monoclinic HfO2 (P21/c), Al on Hf's site, charge -1 | DFT-PBEsol | interatomic distance r between Al and its 4th–5th closest O atoms: 2.07 angstrom | radial spring constant between aluminum and the 4th to 5th closest oxygen atoms: -1.3 eV/Å² | separation between aluminum and its 6th closest neighboring oxygen atom: 2.11 angstrom | bond-stretching force constant k between Al and its 6th closest O atom: -2.2 eV/Å² | separation between aluminum and its 7th closest neighboring oxygen atom: 2.73 angstrom | bond-stretching force constant k between Al and its 7th closest O atom: -1.8 eV/Å²
amorphous Si3N4 with 4.3 NH2 and 4.3 NH per nm², trimethylaluminium adsorbed, 1.16 nm² cell | HSE06-D3(BJ)//r2SCAN+rVV10 (remark: not checked against measurements; one patch of a glass that a learned potential made; the slab has a lower form) | molecular adsorption energy (negative if bound): -1.79 eV
TiN(111), with a full layer of O in the places of the next N, and H on one O in three, C atom (in C6H20N3Sn, which has no bond to the surface; bonded to 3 H and N; one of 6 alike) of reacted Sn(NMe2)4 (split into C6H20N3Sn (with H2 from the slab, with no bond to the surface) and C2H7N (with H from the slab, with no bond to the surface)), coverage 1.08 per nm² | RPBE ΔSCF on r2SCAN+rVV10 geometries (remark: not checked against measurements; an idealized termination; other products may be lower; the hole is probably overscreened in this small cell) | work-function-corrected C 1s binding energy shift (adsorbate-free surface Φ added) from C bonded to 3 H and N in tetrakis(dimethylamido)tin(IV) vapour: -0.99 eV
amorphous oxide of In and Ga in the atomic ratio 3:1, O atom (neighbours In at 2.04 Å (which has 5 O), In at 2.14 Å (6 O), In at 2.17 Å (5 O); 5.48 Å from the defect) at an O vacancy holding one H (charge 0; as H on metal; the missing O was bonded to 2 In and 2 Ga; nearest metals Ga at 2.0 Å, In at 2.3 Å, Ga at 2.4 Å, In at 2.4 Å and Ga at 3.4 Å) | DFT-r2SCAN (remark: not checked against measurements; a learned potential made the glass; it may ionize in a larger cell; this form is never the stable one in HSE06) | contact hyperfine parameter for O-17: -65.1 MHz | ¹⁷O hyperfine tensor eigenvalue closest to zero: -55.8 MHz | principal ¹⁷O HFCC (middle in magnitude): -56.0 MHz | largest-magnitude principal value of the ¹⁷O hyperfine tensor: -83.6 MHz
α-quartz SiO2(0001) with 9.7 geminal silanols per nm², I atom (bonded to Hf; one of 4 alike) of intact adsorbed HfI4, coverage 0.70 per nm² | r2SCAN ΔSCF on r2SCAN+rVV10 geometries (remark: its lab check passed, but had no case like this) | I 3d5/2 XPS peak position on a binding-energy scale zeroed at the adsorbate-free surface's vacuum level and calibrated with one measured line: 625.16 eV
wurtzite AlN co-doped with Mg (16.7% of cation sites) and Ta (8.33% of cation sites), (0001) film, εxx = εyy = -1%, single SQS cell (Al36Mg8Ta4N48), single ferroelectric domain | r2SCAN+rVV10 (remark: this method missed its lab check) | substrate-clamped piezoelectric constant d33,f in the out-of-plane direction: 5.02 pm/V
O vacancy near the amorphous Al2O3/amorphous InGaZnO4 interface, within non-crystalline InGaZnO4, 1.6 Å from interface no. 2 | HISS (remark: one site in one model; the glass itself may hold the carrier; includes a wider rearrangement of the stack; a lower structure may be missing; the same calculation in HSE06 missed its lab check) | thermodynamic transition level ε(+2/0) relative to the valence band maximum of amorphous InGaZnO4: 3.37 eV
aqueous F⁻ association ([Cd(H2O)7]²⁺ + F⁻ = [CdF(H2O)5]⁺ + 2 H2O) | ωB97M-V/SMD//B3LYP-D4 with 12 explicit outer waters plus a DLPNO-CCSD(T) correction found without them (remark: the same calculation in ωB97M-V/SMD missed its lab check; the method's mean absolute error on like measurements is 2.3 log units) | log10 of the stability constant at 25 °C: 3.8
regular Si-Si bond site in the near-interface region of SiO2 on (001)-oriented Si0.5Ge0.5 pseudomorphically strained to Si, 1.4 Å into the Si0.5Ge0.5 from interface 1, at a site bonded to 1 Ge + 1 O + 2 Si | TASK (remark: one site in one model; one charge is only metastable; the same calculation in HSE06 missed its lab check) | ε(+2/0) − E_VBM, Si0.5Ge0.5: -1.56 eV | ε(0/-1) − E_VBM, Si0.5Ge0.5: 0.77 eV
gas-phase ion-pair formation e⁻ + In(OMe) → In⁺ + OCH3⁻ + e⁻ | B2GP-PLYP-D3(BJ)//ωB97X-D3(BJ) (remark: not checked against measurements) | reaction threshold energy from thermochemistry at 0 K: 7.71 eV
InGaZnO4 (P2/m), gallium–oxygen divacancy (V_Ga–V_O), ordered cation sublattice, most stable configuration taken separately for each charge state | HSEsol (remark: not checked against measurements) | (0/-) thermodynamic transition level above the valence band edge: 1.06 eV | pressure coefficient of the (0/-1) transition level relative to the valence band maximum: -2 meV/GPa | d[EC − ε(0/-1)]/dP: 25 meV/GPa
diamond (C), migration of the H interstitial, path: the lowest for long-range travel, charge +1 | DFT-r2SCAN (remark: this method missed its lab check) | pressure derivative of the migration barrier, dE_m/dP: -1.1 Å³ | strain derivative of the migration barrier for biaxial strain in the (001) plane (tensile positive): 56 meV/% | minimum strain derivative of the migration barrier over orientations, uniaxial stress along [110] (tensile strain positive): 4 meV/% | maximum strain derivative of the migration barrier over orientations, uniaxial stress along [110] (tensile strain positive): 52 meV/%
gaseous SbHBr⁺, singlet, cation of: bromohydridoantimony | ωB97X-D3(BJ) | r(Sb-H): 1.704 angstrom | r(Sb-Br): 2.373 angstrom | Br-Sb-H bond angle: 94 deg
gas-phase dissociative ionization e⁻ + Mg(OH)(OtBu) → Mg(OtBu) + OH⁺ + 2 e⁻ | B2GP-PLYP-D3(BJ)//ωB97X-D3(BJ) (remark: not checked against measurements) | reaction threshold energy from thermochemistry at 0 K: 17.52 eV
monocation [CoF(H2O)5]⁺ in water solution, spin-3/2 octahedral complex | ωB97M-V/SMD//B3LYP-D4 with 12 explicit outer waters | net intrinsic atomic orbital charge of the outer-sphere water molecules: 0.29 e
gas-phase insertion reaction of SiF2 with SiCl4 giving SiCl3SiClF2 | ωB97M-V//ωB97X-D3(BJ) (remark: this method missed its lab check on activation energies) | singlet TS enthalpy relative to isolated reactants (T = 298 K): 76.8 kJ mol⁻¹
amorphous Al2O3 surface with an OH density of 7.2 nm⁻², reaction MoCl5 → MoCl4* + Cl* at a full inhibitor layer of ethanethiol (bound by EtSH + OH* → C2H5S* + H2O; 4.5 per nm²), supercell area 1.11 nm², p_gas = 10 Pa | transition-state theory on rev-vdW-DF2//r2SCAN+rVV10 (remark: not checked against measurements; a surface atom is drawn up, over an unknown barrier; from a constrained structure, not a true saddle; one patch of a glass that a learned potential made; the product can fall back, so it assumes a further step that takes 1 s; the slab has a lower form; with estimated vibrations) | base-10 logarithm of the per-site net rate in s⁻¹ at 250 °C, assuming no competing reactions: -14.8 | base-10 logarithm of the per-site net rate in s⁻¹ at 400 °C, assuming no competing reactions: -13.1 | base-10 logarithm of the per-site net rate in s⁻¹ at 550 °C, assuming no competing reactions: -13.2
monoclinic ZrO2, Pd substitutional on Zr, net charge -2 e | DFT-r2SCAN (remark: such values missed their lab check) | initial-state ΔEB(O 1s) w.r.t. perfect crystal (avg. of 3 atoms at r = 2.0 Å from defect center, lower-valued of 2 site types at this r): -0.15 eV | initial-state O 1s core-level binding energy shift relative to the pristine crystal for an atom 2.0 Å from the defect center (higher value of 2 inequivalent site types at that distance): 0.08 eV | O 1s binding energy shift from the defect-free crystal in the initial-state approximation, for one atom 3.0 Å from the defect centre (lower value of 2 site types at this distance): -0.87 eV | initial-state O 1s core-level binding energy shift relative to the pristine crystal for an atom 3.0 Å from the defect center (higher value of 2 inequivalent site types at that distance): -0.79 eV | O 1s binding energy shift from the defect-free crystal in the initial-state approximation, for one atom 3.1 Å from the defect centre (lower value of 2 site types at this distance): -1.00 eV | initial-state O 1s core-level binding energy shift relative to the pristine crystal for an atom 3.1 Å from the defect center (higher value of 2 inequivalent site types at that distance): -0.26 eV
gas-phase reaction Si2H6 → SiH4 + SiH2 | transition-state theory on PBE0-D3(BJ)//ωB97M-V with Lindemann falloff (remark: the same calculation in ωB97M-V missed its lab check on main-group rates; the saddle lies below the separated products) | decadic logarithm of the maximum rate coefficient in s⁻¹ at 300 °C in 100 Pa of N2: -5.9
gaseous CH2FCH2, name: 2-fluoroethyl radical | CCSD(T)//ωB97X-D3(BJ) (remark: not checked against measurements) | VIE: 9.24 eV | adiabatic IE with rearrangement upon ionization: 7.74 eV | electron affinity at the fixed neutral geometry: 0.08 eV | adiabatic electron affinity for forming the anion as weakly bound fragments: 1.89 eV | VDE (anion optimizes to a loose complex of fragments): 3.88 eV
α-AlF3, Si substitutional on F | DD-RSH-CAM | nearest-neighbour Si–Al distance, charge state -3: 2.26 angstrom | Si displacement from the ideal lattice site, charge state -3: 1.14 angstrom
isolated neutral Be–Cl atom pair, energy: CM frame, scattering: classical, potential: repulsive part, state: lowest found | scalar-relativistic r2SCAN (remark: not checked against measurements) | momentum transfer cross-section σmt at a collision energy of 100 eV: 1.81 Å² | momentum transfer cross-section σmt at a collision energy of 300 eV: 0.838 Å² | momentum transfer cross-section σmt at a collision energy of 1000 eV: 0.326 Å² | momentum transfer cross-section σmt at a collision energy of 3000 eV: 0.111 Å²
In-Ga-Zn oxide (amorphous, 1:3:2 metal atomic ratio), O atom (bonded to 1 In and 2 Zn; 2.91 Å from the defect) at interstitial H (charge -1; as H on metal; nearest metals Zn at 1.7 Å, Zn at 2.1 Å, Ga at 2.5 Å, In at 3.2 Å and Zn at 3.4 Å) | HSE06 on r2SCAN geometries (remark: such values missed their lab check; a learned potential made the glass; usually not the lowest form at this charge) | C_Q (e²qQ/h) of ¹⁷O: 5.74 MHz
Ru(10-11) slab with adsorbed cyclo[C(C(C)2)CCC(CH3)(O)CHCH] | rev-vdW-DF2 | q_ads (Bader): -2.20 e | work function change upon adsorption at one adsorbate per 1.59 nm²: -0.39 eV | top harmonic vibrational frequency of the adsorbed species: 3025 cm⁻¹